First-principles data

pristine Mo(110), surface Mo atom (bonded to 10 Mo, and to N and Si of the adsorbate; 0.1 Å above the adsorbate-free surface's top heavy atom) beside intact adsorbed SiH3(NiPr2), surface concentration Γ = 0.89 nm⁻² by r2SCAN ΔSCF on r2SCAN+rVV10 geometries (remark: its lab check passed, but had no case like this; at best metastable, as a reacted form is lower) -> core-level Mo 3d5/2 binding energy (from the Fermi level, calibrated to one measured line) 227.84 eV, core-level Mo 3d5/2 binding-energy shift (relative to the substrate's own line) -0.05 eV, initial-state part of the Mo 3d5/2 shift (relative to the substrate's own line) 0.09 eV, final-state (screening) part of the Mo 3d5/2 shift (relative to the substrate's own line) -0.14 eV